{"compound": "Bi2O2(C4O4)", "space_group": "#12", "method": "HSE06+D3", "a-axis lattice thermal conductivity at 300 K (BTE, HSE06) [W/m·K]": 0.81, "lattice thermal conductivity along the b axis at 300 K from the Boltzmann transport equation with HSE06 [W/m·K]": 2.68, "HSE06 κph(300 K) along the crystallographic c axis from the Peierls–Boltzmann equation [W/m·K]": 3.67, "proportion of heat-carrying phonon scattering due to 4-phonon interactions at 300 K (Peierls-Boltzmann equation, HSE06 hybrid functional) [%]": 25.0, "BTE-calculated κ_latt in the direction of easiest heat flow at 300 K (DFT-HSE06) [W/m·K]": 3.69, "phonon mean free path at 50% cumulative lattice thermal conductivity at 300 K (BTE, HSE06) [nm]": 6.9}
{"compound": "ordered Ge0.125Si0.875", "space_group": "#215", "method": "HSE06", "a-axis lattice thermal conductivity at 300 K (BTE, HSE06) [W/m·K]": 70.88, "lattice thermal conductivity along the b axis at 300 K from the Boltzmann transport equation with HSE06 [W/m·K]": 70.88, "HSE06 κph(300 K) along the crystallographic c axis from the Peierls–Boltzmann equation [W/m·K]": 70.88, "phonon mean free path at 50% cumulative lattice thermal conductivity at 300 K (BTE, HSE06) [nm]": 362.6, "mean lattice contribution to the thermal conductivity at 300 K with all elements monoisotopic (Boltzmann equation, HSE06) [W/m·K]": 78.97, "proportion of heat-carrying phonon scattering due to 4-phonon interactions at 300 K (Peierls-Boltzmann equation, HSE06 hybrid functional) [%]": 5.0}